Computed values

With HSE06, we obtain for hexagonal Cs3CuO3 (space group P6_3/m, No. 176) a band gap by HSE06 of 2.39 eV.
With HSE06, we obtain for rhombohedral CoGe(BO3)2 (space group R-3, No. 148) a band gap by HSE06 of 4.96 eV.
With HSE06, we obtain for orthorhombic VO (vanadium monoxide) (space group Pmmn, No. 59) a band gap by HSE06 of 3.16 eV.
Calculations on Sr4MnO5 (space group P3m1) with HSE06 yield a band gap by HSE06 of 0.94 eV.
Calculations on hexagonal EuAlO(BO3) (space group P-6, No. 174) with HSE06 yield a band gap by HSE06 of 2.67 eV.
With HSE06, we obtain for monoclinic Cs2CaCoO4 (space group P2_1/m, No. 11) a band gap by HSE06 of 3.10 eV.
With HSE06, we obtain for trigonal GeTc2O6 (space group P-31m, No. 162) a band gap by HSE06 of 2.94 eV.
Calculations on rhombohedral MnZrO3 (space group R3c, No. 161) with HSE06 yield a band gap by HSE06 of 4.59 eV.